crystal & system & theory & length of the W–O bond to the ligand's alcohol group [Å] & distance from the W center to the coordinated carboxyl oxygen [Å] & d$_{min}$(W=O) [Å] & longest bond from W to an oxo ligand [Å] & W–OH bond length [Å] \\
\hline
aqueous species WO$_2$(C$_2$H$_2$O$_3$)(OH)$_2$²⁻ & distorted octahedral, singlet, ligand bound by 1 alcohol O and 1 carboxyl O; ligand, in any protonation state: glycolate & B3LYP-D4/C-PCM with no outer waters & 2.027 & 2.308 & 1.758 & 1.764 & 1.998 \\